DFT results

Within DFT-r2SCAN, LaYO3 [R-3] is found to have an average ε∞ of 4.057, a zero-frequency electronic refractive index (directional average) of 2.014 and a ne − no of -0.045. Within DFT-r2SCAN, LaY3Se8 [Cm] is found to have an average ε∞ of 7.382 and a zero-frequency electronic refractive index (directional average) of 2.717. Na2TaBiO6 [R3] was studied in DFT (LDA), where its average ε∞ equals 5.695, its zero-frequency electronic refractive index (directional average) equals 2.386 and its ne − no equals 0.038. Within DFT-PBEsol, AgAuSnO2 [C2/c] (remark: doubtful) is found to have an average ε∞ of 10.40 and a zero-frequency electronic refractive index (directional average) of 3.225. BaHN [I4mm] was studied in PBEsol+D3(BJ), where its average ε∞ equals 5.094, its zero-frequency electronic refractive index (directional average) equals 2.257 and its ne − no equals -0.134. NaLuPo2 [R-3m] was studied in DFT-r2SCAN, where its average ε∞ equals 7.728 and its zero-frequency electronic refractive index (directional average) equals 2.780. Ba2CaB2O6 [C2/m] was studied in DFT-r2SCAN, where its average ε∞ equals 3.220 and its zero-frequency electronic refractive index (directional average) equals 1.794. Na2CaMgAs2 [P-4m2] was studied in DFT-PBEsol (remark: doubtful), where its average ε∞ equals 7.730 and its zero-frequency electronic refractive index (directional average) equals 2.780.